Simulation summary

Compound & Case & Method & Remark & E(0/-1) − E$_V$, with E$_V$ of Si$_{0.25}$Ge$_{0.75}$ [eV] & Trap depth below the Si$_{0.25}$Ge$_{0.75}$ conduction band edge, 0/-1 transition [eV] & 0/-1 CTL referenced to the VBM of amorphous SiO$_2$ [eV] & Thermodynamic transition level (0/-1), energy below the conduction band minimum of amorphous SiO$_2$ [eV] \\
\hline
interstitial H near the interface of SiO2 on relaxed Si0.25Ge0.75(001) & 1.2 Å into the amorphous SiO2 from interface 2, bonded to 1 Ge at charge +1, bonded to 1 Si at charge -1 & HSE06 & one site in one model; a metastable level; its rebonding leaves an atom further out short of a bond; its depth differs with its charge; this method missed its lab check & 0.09 & 0.74 & 4.47 & 3.00 \\